Computed values

LAK predicts that Al3Cu2 (P-3m1) has an electronic DOS in a window of about ±0.4 eV centered on the Fermi energy of 0.223 states/eV per atom.
LDA gives CsRb2Ag3Bi2 (R-3m) a calculated band gap Eg of 0.91 eV.
PET-MAD-S 1.6 (machine-learned potential) predicts that AgPt2Mg4 (R-3m) has a Hill-averaged shear modulus GH of 34.06 GPa, a VRH Young's modulus of 89.34 GPa, a single-crystal elastic constant C11 of 129.2 GPa, a single-crystal elastic constant C12 of 65.43 GPa, a single-crystal elastic constant C13 of 49.13 GPa and a single-crystal elastic constant C33 of 126.8 GPa.
PET-OMAD-S (machine-learned potential) predicts that CdZnLi2Rb2Se4 (C222) has a polycrystalline transverse sound velocity of 1.810 km/s and a Debye characteristic temperature from elastic data of 205.2 K.